r2SCAN+rVV10 predicts that ZrGeTe4 (No. 36) has a crystallographic density D_x of 6.23 g/cc, a decomposition energy ΔE_d (compound minus competing phases) of -25 meV atom⁻¹ and an E_coh per atom of 3.94 eV per atom.

r2SCAN meta-GGA predicts that CsBeAlF6 (P21/m) has a crystallographic density D_x of 3.53 g/cc, a decomposition energy ΔE_d (compound minus competing phases) of 27 meV atom⁻¹ and an E_coh per atom of 5.06 eV per atom.

DFT (PBEsol) predicts that La3S4 (No. 220) has a crystallographic density D_x of 5.67 g/cc and a DOS at E_F of 0.89 per eV per atom. In the lab, La3S4 (I-43d) shows a density of 5.44 g/cm³ (x-ray).

DFT (PBE) gives TiTaOs2 (No. 123) a crystallographic density D_x of 16.28 g/cc, an E_coh per atom of 8.03 eV per atom and a DOS at E_F of 0.83 per eV per atom.

DFT (PBE) predicts that Na7LiCaAs (No. 129) has a crystallographic density D_x of 1.46 g/cc, a decomposition energy ΔE_d (compound minus competing phases) of 39 meV atom⁻¹, an E_coh per atom of 1.69 eV per atom and a DOS at E_F of 0.37 per eV per atom.

DFT (PBE) gives LaAuGe (P63/mmc) a crystallographic density D_x of 9.31 g/cc, an E_coh per atom of 4.55 eV per atom and a DOS at E_F of 0.30 per eV per atom.

DFT (PBE) gives Cs2AgMnCl6 (No. 139) a crystallographic density D_x of 3.60 g/cc, a decomposition energy ΔE_d (compound minus competing phases) of -12 meV atom⁻¹ and an E_coh per atom of 3.03 eV per atom.

r2SCAN meta-GGA gives Zr2SnN (No. 194) a crystallographic density D_x of 7.57 g/cc, a decomposition energy ΔE_d (compound minus competing phases) of 48 meV atom⁻¹, an E_coh per atom of 6.08 eV per atom and a DOS at E_F of 0.42 per eV per atom.

r2SCAN meta-GGA gives Co9Pd (No. 38) a crystallographic density D_x of 9.48 g/cc, an E_coh per atom of 4.62 eV per atom and a DOS at E_F of 0.774 per eV per atom.

DFT (PBE) predicts that half-Heusler YPtSb has a crystallographic density D_x of 9.29 g/cc, a decomposition energy ΔE_d (compound minus competing phases) of -162 meV atom⁻¹ and an E_coh per atom of 5.36 eV per atom.

DFT (PBEsol) predicts that CsPbPS4 (No. 62) has a crystallographic density D_x of 4.30 g/cc.

r2SCAN meta-GGA gives NaScGe2O6 (No. 26) (nonmagnetic calculation) a crystallographic density D_x of 5.29 g/cc and an E_coh per atom of 5.31 eV per atom.

r2SCAN+D4 gives SCl3F (No. 121) a crystallographic density D_x of 2.08 g/cc.

r2SCAN+U predicts that NaSmVO4 (No. 113) has a crystallographic density D_x of 5.55 g/cc and a decomposition energy ΔE_d (compound minus competing phases) of 17 meV atom⁻¹.

r2SCAN meta-GGA predicts that CaYIr4B4 (No. 22) has a crystallographic density D_x of 10.70 g/cc, a decomposition energy ΔE_d (compound minus competing phases) of 1 meV atom⁻¹, an E_coh per atom of 6.75 eV per atom and a DOS at E_F of 0.31 per eV per atom.

r2SCAN meta-GGA predicts that NiFeVO5 (No. 15) has a crystallographic density D_x of 4.31 g/cc, a decomposition energy ΔE_d (compound minus competing phases) of 44 meV atom⁻¹ and an E_coh per atom of 5.44 eV per atom.

r2SCAN+rVV10 predicts that Rb3FeO3 (C2/m) has a crystallographic density D_x of 4.37 g/cc, a decomposition energy ΔE_d (compound minus competing phases) of -1 meV atom⁻¹ and an E_coh per atom of 3.90 eV per atom.

r2SCAN+rVV10 gives La3SnSe3 (I4/mmm) a crystallographic density D_x of 6.43 g/cc, a decomposition energy ΔE_d (compound minus competing phases) of -5 meV atom⁻¹, an E_coh per atom of 5.45 eV per atom and a DOS at E_F of 0.30 per eV per atom.

r2SCAN+rVV10 gives VFe3Ni4 (No. 65) a crystallographic density D_x of 8.45 g/cc, an E_coh per atom of 5.03 eV per atom and a DOS at E_F of 0.568 per eV per atom.

DFT (PBE) gives V5SnC3 (No. 31) a crystallographic density D_x of 6.48 g/cc, a decomposition energy ΔE_d (compound minus competing phases) of 42 meV atom⁻¹, an E_coh per atom of 6.38 eV per atom and a DOS at E_F of 0.65 per eV per atom.

r2SCAN meta-GGA predicts that Mg2WN3 (No. 15) has a crystallographic density D_x of 6.44 g/cc, a decomposition energy ΔE_d (compound minus competing phases) of 137 meV atom⁻¹, an E_coh per atom of 5.23 eV per atom and a DOS at E_F of 0.07 per eV per atom.

HSEsol gives NaAgSnSe2 (No. 164) a crystallographic density D_x of 5.31 g/cc and a decomposition energy ΔE_d (compound minus competing phases) of 146 meV atom⁻¹.

r2SCAN+rVV10 gives TlTaS3 (R-3) a crystallographic density D_x of 6.25 g/cc and an E_coh per atom of 4.88 eV per atom.

r2SCAN+U+rVV10 gives MnNbI4 (No. 10) a crystallographic density D_x of 5.41 g/cc.